{"formula": "Sc at the Σ13 (431)[-111] symmetric tilt grain boundary in bcc Mo", "case": "one solute atom per 1.01 nm²", "xc": "r2SCAN", "remark": "only its sign was checked against measurements", "Rice-Wang change in the work of separation per solute atom (negative if embrittling) (solute left where the cleavage finds it) [eV]": -0.36, "change in the work of separation per area (solute left where the cleavage finds it) [J/m²]": -0.06}
{"formula": "aqueous cleavage of the Ga-O bond of Ga(OH)2(H2O)-OIn(OH)2(H2O) (a cluster model of an oxide of In, Ga, Zn or Sn, such as IGZO or ITO) by F⁻", "case": "3 additional explicit waters, etchant concentration 1 mol/L, via initial coordination of the entering group to the metal", "xc": "ωB97M-V/SMD//B3LYP-D4", "remark": "this method missed its lab check; includes the metal's uptake of water; the metal may hold too few waters; forms with a further bridge, which can be much lower, were left out", "Gibbs energy of the reactant complex relative to the separated reactants (25 °C) [kJ/mol]": -33.9, "Gibbs energy of the first transition state relative to the separated reactants (Ga-F forms, 25 °C) [kJ/mol]": -12.5, "Gibbs energy of the intermediate relative to the separated reactants (with the bond whole and a new group other than water on the metal, 25 °C) [kJ/mol]": -33.6, "Gibbs energy of the second transition state relative to the separated reactants (Ga-O breaks, 25 °C) [kJ/mol]": -7.8}
{"formula": "β-phase Si₃N₄ (0001) surface with areal densities of 6.0 NH₂/nm² and 6.0 NH/nm²", "case": "band of the C-H stretch of CH2 bonded to two C (the lower in wavenumber of 2 such; one mode per cell) at the reacting site after the step Ru(chd)(CO)3 → Ru(chd)(CO)2* + CO (chd = 1,3-cyclohexadiene), slab model with a cell area of 1.5 nm²", "xc": "rev-vdW-DF2", "remark": "not checked against measurements; the product may have lower forms", "infrared intensity (per cell, field normal to the surface) [km/mol]": 0.6}
{"formula": "cubic yttria", "sg": "Ia3̄", "case": "Hf replacing Y, on Y bonded to 6 O at 2.28 Å on average, magnetization 1 μB per cell at charge 0 and 0 μB per cell at charge -1, not the lowest-energy form at charge -1", "xc": "DD-r2SCAN", "mass-weighted displacement ΔQ between the charge states (0/-1) [amu^½ Å]": 2.16, "largest displacement of an atom between the charge states (0/-1) [Å]": 0.11}
{"formula": "gallium zinc oxide (amorphous, 5 Ga per 1 Zn)", "case": "O atom (bonded to 3 Ga; 2.79 Å from the defect) (the higher in shift of 2 such) at an O vacancy holding one H (charge +1; as H on metal; the missing O was bonded to 3 Ga; nearest metals Ga at 1.7 Å, Ga at 2.3 Å, Ga at 2.5 Å, Ga at 2.9 Å and Ga at 3.3 Å)", "xc": "r2SCAN", "remark": "not checked against measurements; a learned potential made the glass; without the cell's charged background, about 0.2 eV higher per unit of positive charge; with the core hole its sign may differ", "initial-state O 1s binding-energy shift (relative to its element's mean in the defect-free film) [eV]": 0.01, "initial-state O 1s binding-energy shift (relative to the same atom without the defect) [eV]": 0.17}
{"formula": "amorphous In-Zn oxide (In:Zn = 2:1)", "case": "O atom (bonded to 3 In and 1 Zn; 3.75 Å from the defect) at interstitial H (charge -1; as a hydroxyl; nearest metals Zn at 2.5 Å, In at 2.6 Å, In at 2.6 Å, Zn at 2.7 Å and In at 2.9 Å)", "xc": "r2SCAN", "remark": "such values missed their lab check; a learned potential made the glass; it may ionize in a larger cell; metals trap two of the electrons, and in HSE06 such forms are almost never as stable as charge +1; includes a lasting rearrangement of the glass", "quadrupole coupling C_Q of ¹⁷O [MHz]": -1.81, "field-gradient asymmetry η": 0.61}
{"formula": "bulk CuCl", "sg": "F-43m", "case": "etch reaction CuCl(s) + pyridine(g) → CuCl(py)(g) (py = pyridine)", "xc": "r2SCAN+rVV10", "overall reaction energy per atom removed [eV]": 0.38}
{"formula": "rhodium metal", "sg": "Fm3̄m", "case": "Mo solute atom at the (111) surface, unreconstructed stepped (332) slab, type-B close-packed step edge with a triangular microfacet, terraces 12.3 Å across, 8.0 Å of step per Mo impurity, with Mo on an outermost-layer Rh site at the centre of the terrace taken as zero", "xc": "LDA on rescaled PBEsol geometries", "remark": "not checked against measurements", "site energy (in place of a step-edge Rh atom) [eV]": 0.06, "site energy (in place of a top-layer Rh atom at the step's foot) [eV]": -0.43, "site energy (attached to the step as an adatom, with the extra Rh atom at the bulk's energy) [eV]": 0.91, "site energy (as an adatom on the terrace, with the extra Rh atom at the bulk's energy) [eV]": 1.95}